First-principles data

1. C15 LaPt2 (space group Fd-3m, No. 227), (100) face, terminated by half a plane of La, with 2 Pt beneath: r2SCAN γ_surf 1.26 J m⁻²
2. Al6OZr10 (space group P-31m, No. 162), (10-11) face, terminated by half a plane of Zr2O, with Al beneath: r2SCAN γ_surf 1.79 J m⁻²
3. HfN2Zr (space group R-3m, No. 166), (10-14) face, HfN2Zr-terminated, with HfN2Zr beneath: r2SCAN γ_surf 1.62 J m⁻²
4. Ba2HN (space group R-3m, No. 166), (10-11) face, terminated by half a plane of H, with Ba beneath: r2SCAN γ_surf 0.50 J m⁻²